DFT results

KSr2I4Br (I4/mcm) by HSE06 => theoretical band gap E_g 4.60 eV